## SrAuBi3 (Pmn21)
r²SCAN+rVV10 results
volume-specific absorption cross-section σ_abs/V of a small sphere in H₂O (400–700 nm): 16 μm²/μm³
volume-specific absorption cross-section σ_abs/V of a small sphere in H₂O (700–1350 nm): 5.4 μm²/μm³

## Hf2ON2 (P1, triclinic)
r2SCAN results
computed minimum direct energy gap: 2.50 eV
bandgap calculated with spin–orbit coupling (SOC): 2.45 eV

## Mg3La (P6_3/mmc, hexagonal)
r2SCAN results
bulk modulus B: 36 GPa

## AlNi12B5 (Immm, orthorhombic)
r2SCAN results
mean Bader charge on nickel atoms: -0.09 e
mean Bader charge on aluminum atoms: 2.03 e
mean Bader charge on boron atoms: -0.18 e

## Sn3Mg6La2 (P-62m, hexagonal)
r2SCAN results
V_zz at the La nucleus: -4.49 ×10²¹ V/m²
EFG asymmetry (La): 0.00
La quadrupolar coupling magnitude: 22.3 MHz
highest La NQR frequency: 4.79 MHz
V_zz at the Sn nucleus: 3.39 ×10²¹ V/m²
EFG asymmetry (Sn): 0.83

## PtRu2Ni (Pmma, orthorhombic)
r2SCAN results
Ni 3d partial density of states at the Fermi level per eV per Ni atom: 0.99
Ru 4d partial density of states at the Fermi level per eV per Ru atom: 1.00
Pt 5d partial density of states at the Fermi level per eV per Pt atom: 0.57

## Ca2CdSb2 (Pnma)
r²SCAN+rVV10 results
ΔE_f: -0.96 eV atom⁻¹

## Zn4CsAs3 (P4/mmm, tetragonal)
r2SCAN results
V_zz at the Cs nucleus: -4.44 ×10²¹ V/m²
EFG asymmetry (Cs): 0.00
Cs quadrupolar coupling magnitude: 0.369 MHz
highest Cs NQR frequency: 0.079 MHz
V_zz at the Zn nucleus: -5.00 ×10²¹ V/m²
EFG asymmetry (Zn): 0.57

## GaCuNiMn (F-43m, cubic)
r2SCAN results
Ga 4s electron count per atom (filled states): 1.3
occupied Ga 4s band center relative to the Fermi level: -7.46 eV
Ga 4p electron count per atom (filled states): 2.9
occupied Ga 4p band center relative to the Fermi level: -3.78 eV

## Al3Cu2Ca2 (C2/m, monoclinic)
r2SCAN results
Cu quadrupolar coupling magnitude: 8.12 MHz
highest Cu NQR frequency: 4.40 MHz

## Gd3CI3 (P2_1/m, monoclinic)
r²SCAN+rVV10 results
formation energy relative to the convex hull: 0.0 meV atom⁻¹
atomisation energy per atom: 4.77 eV atom⁻¹
calculated density: 7.16 g/cm^3
DFT+SOC formation energy: -1.198 eV atom⁻¹

## Ag2KGeF8 (P-1, triclinic)
r2SCAN results
V_zz at the Ge nucleus: 3.74 ×10²¹ V/m²
EFG asymmetry (Ge): 0.39
Ge quadrupolar coupling magnitude: 17.7 MHz
highest Ge NQR frequency: 2.92 MHz

## RhNiLaSi2 (I-4m2, tetragonal)
r2SCAN results
ħω_p: 4.27 eV
rms Fermi velocity ⟨v_F²⟩^(1/2): 4.71 ×10⁵ m/s
resistivity–mean free path product (ρλ): 13.8 ×10⁻¹⁶ Ω m²
minimum unscreened plasma frequency: 3.77 eV
Drude plasma energy (maximum over directions): 5.13 eV
ρλ product along the best axis: 10.7 ×10⁻¹⁶ Ω m²

## Mg2Sn (Pnma), 119Sn Mössbauer spectrum
r2SCAN results
tin isomer shift referenced to SnO2 or CaSnO3: 1.89 mm/s
ΔE_Q(Sn): -0.38 mm/s
V_zz at the Sn nucleus: 4.05 ×10²¹ V/m²
EFG asymmetry (Sn): 0.91

## ZnPd5 (Cmmm, orthorhombic)
r2SCAN results
volume-specific absorption cross-section σ_abs/V of a small sphere in H₂O (400–700 nm): 17 μm²/μm³
volume-specific absorption cross-section σ_abs/V of a small sphere in H₂O (700–1350 nm): 3.2 μm²/μm³

## Ga3NiMg3 (C2/m, monoclinic)
r2SCAN results
ħω_p: 5.66 eV
rms Fermi velocity ⟨v_F²⟩^(1/2): 8.05 ×10⁵ m/s
resistivity–mean free path product (ρλ): 13.1 ×10⁻¹⁶ Ω m²
minimum unscreened plasma frequency: 4.37 eV
Drude plasma energy (maximum over directions): 6.88 eV
ρλ product along the best axis: 9.56 ×10⁻¹⁶ Ω m²

## RhBa3LiO6 (C2/c, monoclinic)
r2SCAN results
mean Bader atomic volume of lithium: 3.6 Å3
mean Bader atomic volume of barium: 22.9 Å3
mean Bader atomic volume of rhodium: 10.1 Å3
mean Bader atomic volume of oxygen: 14.5 Å3

## V2AgAsO8 (P-3m1, trigonal)
r2SCAN results
electron DOS effective mass: 8.1 m0
effective density of states at the conduction band edge at room temperature: 5.7e+20 per cm³
energy distance from the lowest conduction band to the next: 0.43 eV
hole effective mass m_p*: 7.5 m0
effective hole mass for density of states calculations: 18 m0
effective density of states in the valence band at room temperature: 2e+21 per cm³

## K4HfS4 (P-1)
HSE06 results
computed minimum direct energy gap: 4.17 eV
bandgap calculated with spin–orbit coupling (SOC): 4.12 eV
computed direct band gap with SOC: 4.17 eV

## VNb5 (Cmmm, orthorhombic)
r2SCAN results
Nb 4d electron count per atom (filled states): 4.3
occupied Nb 4d band center relative to the Fermi level: -1.71 eV
V 3d electron count per atom (filled states): 3.8
occupied V 3d band center relative to the Fermi level: -1.49 eV

## Ti3Ho2Si4 (P4_12_12, tetragonal)
r2SCAN results
remark: 4f moments left out
normalized volume derivative of the magnetic moment, (V/M)(dM/dV): 4.77
B: 120 GPa

## Mo10Ta (C2/m, monoclinic)
r2SCAN results
computed energy gap: 0.00 eV

## BiIn8 (I4/mmm, tetragonal)
r2SCAN results
lightness (L*): 94
redness (a*): 1
CIELAB b* (+ yellow, − blue): 1
C*: 1

## AlNa5S4 (P2_1/m, monoclinic)
r2SCAN results
mean atomic volume: 22.1 Å3/atom

## InPt4Y2Si3 (P-4m2, tetragonal)
r2SCAN results
reflectivity at 450 nm: 43 %
reflectivity at 550 nm: 42 %
reflectivity at 633 nm: 50 %
reflectivity at 650 nm: 51 %

## MoZnLa2O6 (P-1, triclinic)
HSE06 results
computed energy gap: 1.87 eV

## Nb2MnCa2O8 (C2/c, monoclinic)
r²SCAN+U results
minimum niobium–oxygen bond distance d_min: 1.85 Å
minimum manganese–oxygen bond distance d_min: 2.14 Å
minimum calcium–oxygen bond distance d_min: 2.22 Å

## PaMnCl6 (P-31m, trigonal)
r²SCAN+U+rVV10 results
effective density of states in the valence band at room temperature: 5.7e+20 per cm³
E(VB) − E(VB−1) in the spin channel of the valence-band maximum: 2.68 eV
absolute VBM↑–VBM↓ separation: 2.18 eV

## TaMnMg2O6 (P1, triclinic)
HSE06 results
computed minimum direct energy gap: 2.74 eV
bandgap calculated with spin–orbit coupling (SOC): 2.56 eV

## W3Ta (Immm, orthorhombic)
r2SCAN results
mean Bader atomic volume of tantalum: 14.1 Å3
mean Bader atomic volume of tungsten: 17.1 Å3

## Cu2Pd9Fe (P4/mmm, tetragonal)
r2SCAN results
largest spin magnetic moment in an atom-centered sphere: 3.57 μ_B

## lead(II) zirconate (I4/mcm, tetragonal)
r²SCAN + SOC results
energy separation of the spin-split valence bands: 0.00 meV
spin-splitting coefficient α_VB: 0.00 eV Å
SOC-induced conduction-band spin splitting: 0.00 meV
conduction band spin splitting parameter α_c: 0.00 eV Å